First-principles data

- Rb₂TeO₄ (No. 139): SevenNet-0 (machine-learned potential) second-order elastic constant C44 19.25 GPa, νH 0.187, longitudinal wave speed cL in a polycrystal 4.091 km/s, vt (polycrystal) 2.539 km/s, ΘD (elastic) 322.9 K
- MnNi₂Ga₃ (No. 123), at the lattice parameters of MnNi₂Al₃: MACE-MPA-0 (machine-learned potential) second-order elastic constant C44 93.94 GPa, νH 0.379, longitudinal wave speed cL in a polycrystal 4.920 km/s, vt (polycrystal) 2.173 km/s, ΘD (elastic) 315.7 K
- BaTiV₂O₈ (No. 164): CHGNet 0.3.0 (machine-learned potential) second-order elastic constant C44 11.80 GPa, νH 0.366, longitudinal wave speed cL in a polycrystal 4.580 km/s, vt (polycrystal) 2.107 km/s, ΘD (elastic) 277.7 K
- chalcopyrite AgTlTe₂, at the lattice parameters of AgInTe₂: DFT (PBEsol) second-order elastic constant C44 16.79 GPa, νH 0.387, longitudinal wave speed cL in a polycrystal 2.991 km/s, vt (polycrystal) 1.283 km/s, ΘD (elastic) 134.6 K